r²SCAN gives PtSnY (Imm2) a volume per atom of 22.1 A^3/atom.